First-principles data

Q: What does RPBE at r2SCAN's lattice give for a P$_{C}$-Ti$_{Si}$ pair in 4H-CSi (4H polytype, charge 0, Cs but nearly C3v symmetry)?
A: The mean P–Si distance (defect P to 3 Si neighbours) is 2.157 Å.